{"formula": "AgSr2PI2", "sg": "P63/mmc", "case": "gap: HSE06, wavelength: 589, thickness: 500", "xc": "r2SCAN with spin-orbit coupling, by independent particles and with the shift to HSE06's gap", "remark": "rough", "α_SOC(589 nm) [per μm]": 8.12}
{"formula": "Sr2Sb2O2Se3", "sg": "C2/c", "case": "gap: HSE06, wavelength: 589, thickness: 500", "xc": "r2SCAN with spin-orbit coupling, by independent particles and with the shift to HSE06's gap", "remark": "rough", "α_SOC(589 nm) [per μm]": 6.19}